Calculated properties

tetragonal ordered In$_{0.5}$Al$_{0.5}$Sb [#115], substitutional Ge on the Sb site, site fraction 1/16
functional: PET-MAD-S 1.6+D3(BJ) (machine-learned potential)
substitution energy: 0.68 eV

diamond-cubic Ge(111) [#227], H-passivated thin film, t = 10.0 Å
functional: PBE
E$_{vac}$ − E$_{CBM}$: 4.19 eV